Calculated properties

diamond-cubic Ge [Fd-3m], Sb on Ge's site next to interstitial H, at the measured lattice, charge 0, atom: Sb with 4 Ge at 2.62 to 3.03 Å, part of the defect by DFT (r2SCAN) => ground-state Bader charge of Sb 0.01 e
extra O atom at an interstitial site near the amorphous HfO2/amorphous InGa3Zn2O8 interface, 1.0 Å into the amorphous InGa3Zn2O8 from interface 2, bonded to 1 Hf + 1 In + 2 O at charge +2, bonded to 2 Hf + 1 In at charge -2 by hybrid DFT (HSE06) (remark: one site in one model; the defect moves or rebonds away from this site; this method missed its lab check) => effective U for charge state 0 1.81 eV
wurtzite GaN [P63mc], P on N's site next to interstitial Ga, net spin 0 μB at charge +3 and 1 μB at charge +2, in a metastable form at charge +2 by DD-r²SCAN (remark: one charge is never the lowest (negative U); from an extrapolated curve; such barriers missed their lab check, and real ones can be far lower) => classical barrier for electron capture at charge state +3 (configuration-coordinate diagram) 0.20 eV
cleavage of CH3CH2OH* into CH3CHOH* and H* on the (0001) face of ruthenium predosed with 1.9 chd per square nanometre, 1.59 nm² cell, chd: 1,3-cyclohexadiene by r²SCAN+rVV10//rev-vdW-DF2 (remark: not checked against measurements) => surface reaction energy ΔE, each adsorbate in its own cell -0.30 eV
galena (PbS), Pb-site P, with the pure elements as reservoirs by r²SCAN+rVV10 with HSE06 band edges (remark: not checked against measurements) => formation energy with the Fermi level at midgap 1.90 eV, equilibrium charge state for a mid-gap Fermi level 1 e
β-Si3N4(10-10) with 4.5 NH2 and 4.5 NH per nm², gain peak (mostly the twist of NH2 bonded to Hf and Si) in the infrared difference spectrum (after less before, reacting groups only, field normal to the surface, 20 cm-1 line width) of the step N-H* + Hf(NMe2)4 → N-Hf(NMe2)3* + HNMe2, 1.3 nm² cell by r²SCAN+rVV10 (remark: not checked against measurements; the product may have lower forms) => per-cell gain in infrared absorption intensity, given as that of one equally tall line 24 km/mol
solid (C5H4tBu)2MoH2, molecular crystal, space group P-1, 2 formula units per primitive cell by PBE0-D4//rev-vdW-DF2 (remark: the same calculation in rev-vdW-DF2 missed its lab check on differences between like compounds; melting and decomposition are ignored; this method overstates metal-organics' vapor pressures, on average over tenfold) => log₁₀[p_vap(25 °C)/Pa] -0.1, log₁₀[p_vap(75 °C)/Pa] 2.3, log₁₀[p_vap(125 °C)/Pa] 4.2, log₁₀[p_vap(175 °C)/Pa] 5.6, temperature at which the vapour pressure of the solid reaches 1 Torr 343 K
Al(hfac) adsorbed on Al-terminated θ-CuAl2(001) precovered with 8.2 F per nm², 1.83 nm² cell, hfac: hexafluoroacetylacetonate by rev-vdW-DF2 (remark: the surface itself rearranges; may include a further rebuilding of the surface) => d_max(C-F) within the adsorbate 1.37 Å
Al2O3(1-102) (α phase, clean surface), ordered monolayer of the sulfonic acid C6H6O3S (R-SO3H → RSO3* + H*, R = phenyl, H* on a surface anion) by optB88-vdW on rev-vdW-DF2 geometries (remark: this kind of calculation missed its lab check) => energetically most favourable coverage on a per-molecule basis, of 2.74 and 4.11 4.11 molecules/nm²
loss of SiH2 from cyclo[C(CH2CH3)(SiH2)CHCHCHCH](a) to give EtCp(a) + SiH2(a) on CoSi2 (Co/Si-terminated (110) surface) by r²SCAN+rVV10//rev-vdW-DF2 (remark: not checked against measurements) => surface reaction energy ΔE, each adsorbate in its own cell -0.17 eV
amorphous indium gallium zinc oxide with an atomic ratio of In:Ga:Zn = 1:4:1, O atom (of a hydroxyl; neighbours Ga at 1.87 Å (which has 4 O), Ga at 2.15 Å (5 O), In at 2.34 Å (6 O); H at 0.995 Å; 1.0 Å from the defect) at interstitial H (charge +1; as a hydroxyl; nearest metals Ga at 2.2 Å, Zn at 2.4 Å, Ga at 2.7 Å, In at 2.8 Å and In at 2.9 Å) by LAK on r²SCAN geometries (remark: such values missed their lab check; a learned potential made the glass; the sign means little, as η is near 1) => oxygen-17 quadrupolar coupling C_Q -4.35 MHz, quadrupolar asymmetry parameter ηQ 0.97
slab model of the tetragonal Hf0.5Zr0.5O2 (101) surface (P42/nmc, free-standing, 6 cation layers), indexed on a 3.6 × 3.6 × 5.2 Å cell, Hf and Zr in alternate planes, bare, doped with 1 Ba for Hf and 1 O vacancy per 45 Å² cell, dopants in the middle layers by LDA on r²SCAN+rVV10 geometries (remark: not checked against measurements; includes the doped film's leaving its phase) => incorporation energy per Ba dopant from rocksalt BaO, with monoclinic HfO2 as by-product 0.404 eV per Ba, absolute difference in vacuum-level step between the doped and undoped films 0.36 eV
anatase cell of 16 TiO2 units with yttrium replacing 1 of the titanium atoms and 1 Li in the interstices, lowest arrangement found, stress-free, space group P1, the ideal anatase cell's axes a ≤ b by DFT (LDA) (remark: the same calculation in PBEsol on the r2SCAN+rVV10 structure missed its lab check) => ion-clamped dielectric constant in the a direction 6.56, clamped-ion permittivity along the b axis 6.51, ε∞ (E ∥ c) 5.98
the aqueous cleavage of the Si-O bond of Si(NH2)(OH)2-OSiH3 (a cluster model of silicon oxynitride) by water (helped by H3PO4), 3 further explicit waters, etchant at 1 mol/L, associative path by r²SCAN-D4/SMD//B3LYP-D4 (remark: this method missed its lab check; no saddle was found, so a constrained structure stands in for it) => relative Gibbs energy of TS3 (Si-O scission and H transfer, 25 °C, separated reactants = 0) 24.1 kJ/mol
non-crystalline In-Zn oxide of metal composition In:Zn = 1:1, Zn atom (bonded to 4 O; 3.24 Å from the defect) at an O vacancy holding two H (charge 0; as two H on metals; the missing O was bonded to 3 In and 1 Zn; nearest metals Zn at 1.9 Å, In at 2.1 Å, In at 2.2 Å, In at 2.8 Å and In at 3.0 Å) by LAK on r²SCAN geometries (remark: such values missed their lab check; a learned potential made the glass) => electric quadrupole interaction constant C_Q(⁶⁷Zn) -17.0 MHz
S2 W1, S primary knock-on atom (PKA), 2H polytype, bonded to 3 W, 150-atom cell at 0 K, at r2SCAN+rVV10's lattice, kicked about 3° off [10-10], 65° from pointing at a bonded neighbour, on a line that passes 1.4 Å from the W atom 3.7 Å ahead, one trajectory after a recoil of 24.8 eV by PBEsol on r²SCAN geometries (remark: not checked against measurements; may be off, as a trajectory didn't conserve energy well) => trajectory's peak potential energy above that of the defect-free crystal 18.70 eV
amorphous indium gallium zinc oxide with an atomic ratio of In:Ga:Zn = 3:1:1, In atom (bonded to 5 O; 3.49 Å from the defect) at an O vacancy (charge +2; the missing O was bonded to 4 In; nearest metals In at 2.2 Å, In at 2.4 Å, In at 2.5 Å, In at 2.8 Å and Zn at 3.3 Å) by HSE06 on r²SCAN geometries (remark: such values missed their lab check, which had only other elements; a learned potential made the glass; includes a lasting rearrangement of the glass) => ¹¹⁵In NQCC (C_Q) -373 MHz
unmodified RuAl (110) surface, ordered monolayer of the carboxylic acid C9H18O2 (R-COOH → RCOO* + ½ H2, R = octyl) by BEEF-vdW on rev-vdW-DF2 geometries (remark: not checked against measurements; r2SCAN+rVV10's magnetism here may be an artefact; a small difference, which magnifies errors) => energy change per molecule added on taking the packing density from 3.19 to 3.99 per nm² (negative if energy is released) -1.9 eV, energy change per molecule added on taking the packing density from 3.99 to 5.32 per nm² (negative if energy is released) -0.7 eV
bilayer of MoSSe (Se-Mo-S from the bottom) on MoSSe (S-Mo-Se from the bottom) sliding from AbA BcB to AbA CaC stacking, under a vertical pressure of 4 GPa, sites lettered from the bottom, anions in capitals by optB86b-vdW (remark: not checked against measurements; sensitive to the choice of valence shells) => shear domain wall energy γDW from the Frenkel-Kontorova model 1.426 eV/nm, line energy of a tensile domain wall in the Frenkel-Kontorova model 2.288 eV/nm, tensile soliton width (Frenkel-Kontorova model) 4.00 nm
gas-phase reaction ScH2Br + H2 → ScH3 + HBr by collision-limit rate theory on PBE0-D3(BJ)//ωB97X-D3(BJ) (remark: the same calculation in ωB97M-V missed its lab check on rates; no saddle was found, and the real rate may be far lower) => upper bound on log10 k_HPL at 100 °C (k in cm³/molecule/s) -39.8, upper bound on log10 k_HPL at 200 °C (k in cm³/molecule/s) -33.2, upper bound on log10 k_HPL at 300 °C (k in cm³/molecule/s) -29.0, upper bound on log10 k_HPL at 400 °C (k in cm³/molecule/s) -26.0
amorphous indium gallium zinc oxide with an atomic ratio of In:Ga:Zn = 2:1:1, O atom (bonded to 3 In and 1 Zn; 2.73 Å from the defect) at an O vacancy holding one H (charge +1; as H on metal; the missing O was bonded to 1 In and 2 Ga; nearest metals Ga at 1.7 Å, Ga at 2.2 Å, In at 2.3 Å, In at 3.0 Å and Zn at 3.4 Å) by HSE06 on r²SCAN geometries (remark: such values missed their lab check; a learned potential made the glass) => oxygen-17 quadrupolar coupling C_Q -0.95 MHz
solid Al2Mg(acac)4(OiPr)4, molecular crystal, space group Ccce, 2 formula units per primitive cell by r²SCAN-D4//rev-vdW-DF2 (remark: the same calculation in rev-vdW-DF2 missed its lab check on differences between like compounds; melting and decomposition are ignored; this method overstates metal-organics' vapor pressures, on average over tenfold) => log₁₀[p_vap(25 °C)/Pa] -8.1, log₁₀[p_vap(200 °C)/Pa] 2.6, log₁₀[p_vap(250 °C)/Pa] 4.4, log₁₀[p_vap(300 °C)/Pa] 5.8, temperature at which the vapour pressure of the solid reaches 1 Torr 460 K
amorphous indium gallium zinc oxide with an atomic ratio of In:Ga:Zn = 1:1:4, Zn atom (bonded to 4 O; 3.70 Å from the defect) at an O vacancy holding two H (charge +2; as one H on metal and a hydroxyl; the missing O was bonded to 1 In, 1 Ga and 2 Zn; nearest metals Ga at 1.9 Å, Zn at 2.0 Å, In at 2.6 Å, Ga at 3.3 Å and Zn at 3.5 Å) by DFT (r2SCAN) (remark: such values missed their lab check; a learned potential made the glass; the structure isn't a minimum in HSE06) => electric quadrupole interaction constant C_Q(⁶⁷Zn) 35.9 MHz, quadrupolar asymmetry parameter ηQ 0.48
non-crystalline Ga-Zn oxide of metal composition Ga:Zn = 5:1, O atom (bonded to 3 Ga at 1.82 to 1.95 Å), defect-free, quenched sample 7 by LAK on r²SCAN geometries (remark: such values missed their lab check; a learned potential made the glass) => oxygen-17 quadrupolar coupling C_Q 4.27 MHz
4H-SiC [P63mc], C on Si's site next to Ti on Si's site, 4H polytype, charge -1, spin 1/2, on the quasi-cubic site of Si and the quasi-cubic site of Si, about C1 symmetry, nucleus: Ti with 4 C at 2.05 to 2.10 Å, part of the defect and with the most spin by hybrid DFT (HSE06) => site spin magnetisation (Voronoi-cell integration) 0.784 electrons, s contribution to the site's PAW-sphere spin magnetisation 0.008 electrons, local p-channel spin population (PAW-sphere projection) 0.006 electrons, d-projected spin magnetization within the atom's PAW sphere 0.718 electrons
B1 N1 [F-43m, #216], complex formed by a vacancy on the N sublattice and N-site C, charge +1, spin 1/2, about Cs symmetry, nucleus: B with 3 N at 1.48 to 1.49 Å, 2.92 Å from the atom with the most spin, mean of 2 alike by PBEsol on HSE06 geometries => isotropic ¹¹B hyperfine coupling constant 14.9 MHz, b(¹¹B) (A∥ = a + 2b) 10.2 MHz, ¹¹B nuclear quadrupole coupling eQV_zz/h 3.27 MHz, site spin magnetisation (Voronoi-cell integration) 0.172 electrons
gas-phase ligand exchange between GeH4 and AlI3 to form GeH3I and AlHI2 by ωB97X-D3(BJ) => length of the reacting Ge–H bond in the first reactant 1.53 Å, Mayer bond order of the reacting Ge-H bond in the first reactant 0.96, Hirshfeld atomic charge on germanium in reactant 1 0.24 e, separation between the Al and I atoms of the second reactant's reacting bond 2.43 Å, Mayer bond order of the reacting Al-I bond in the second reactant 1.29, net atomic charge of Al in the second reactant from Hirshfeld analysis 0.35 e
ferroelectric orthorhombic (Pca2_1) ZrO2 with 1.56% uncompensated oxygen vacancies (per O site), (001) film at -2% biaxial strain, Zr32O63 cell, uniform polarization reversal with the polar and spacer layers swapping roles by r²SCAN+rVV10 (remark: this method missed its lab check; real films switch at far lower fields) => ideal coercive field from the steepest point of the switching energy profile, forward 11.0 MV/cm, ideal coercive field from the steepest point of the switching energy profile, backward 9.4 MV/cm
2H-MoSe2 (P63/mmc) with a substitutional Br_Se density of 3.2×10²⁰ cm⁻³ (1% of the Se sublattice), bulk layered crystal, periodic array of neutral dopants, at the undoped r2SCAN+rVV10 lattice by r²SCAN on r²SCAN+rVV10 geometries (remark: not checked against measurements) => spin-orbit-induced change in the band-filling energy EF − Ec of the undoped host at equivalent rigid-band electron doping 0.000 eV
Cl diffusion along the Cu(111)/β-Si3N4(0001) coincidence interface, matched at 9:1 surface cells, rotated by 0°, Si3N4 strained by -0.3% and -0.3% by RPBE (remark: the same calculation in r2SCAN missed its lab check; an idealized interface; may depend on the cell's width) => Cl interstitial(cy) migration barrier along [-101] 1.12 eV, Cl interstitial(cy) migration barrier along [1-21] 1.12 eV
Mg1 O1, complex formed by interstitial H and O-site N, charge -1, spin 1/2, about Cs symmetry, nucleus: Mg with 1 H at 1.87 Å and 6 O at 2.07 to 2.19 Å, 1.87 Å from the atom with the most spin by hybrid DFT (HSE06) (remark: this charge is never the stable one; the isotropic part lacks core polarization) => principal value of A(²⁵Mg) with the lowest magnitude 0.68 MHz, principal value of A(²⁵Mg) with the second-largest magnitude 2.84 MHz, ²⁵Mg HFC principal component Aii (largest in magnitude) 2.84 MHz
β-ZrF4(100) with one ZrF4 adunit, reaction Zr(dmae)* + 3 F* → ZrF3(dmae)(g) (dmae = 2-dimethylaminoethoxide) at the added Zr atom (originally bonded to 6 F), 1.54 nm² cell by rev-vdW-DF2//r²SCAN+rVV10 (remark: not checked against measurements) => E_des(etch product) 2.25 eV